HSE06 run on indium interstitial close to the amorphous Al2O3/amorphous InGaZn4O7 interface, 4.6 Å into the amorphous Al2O3 from interface 1, bonded to 5 O at charge +3, bonded to 1 Al + 3 O at charge +1 (remark: one site in one model; a metastable level; not converged with the cell's size; this method missed its lab check; includes rebonding) finished: vertical CTL (+1 → +2) referenced to the VBM of a-InGaZn4O7 = 0.69 eV, structural relaxation energy after vertical charging, q = +1 to q = +2 = 1.45 eV, configuration-coordinate difference ΔQ between the +2 and +1 charge states = 3.9 amu^½ Å
HSE06 run on nitrogen on the oxygen site near the interface of a-HfO2 on a-InGaZn4O7, 0.7 Å from interface 2 in a-HfO2, coordinated by 3 Hf (remark: one site in one model; a metastable level; includes a wider rearrangement of the stack; not converged with the cell's size; its depth differs with its charge; this method missed its lab check; includes rebonding) finished: vertical CTL (+2 → +3) referenced to the VBM of a-InGaZn4O7 = 0.37 eV, structural relaxation energy after vertical charging, q = +2 to q = +3 = 1.79 eV, configuration-coordinate difference ΔQ between the +3 and +2 charge states = 46.9 amu^½ Å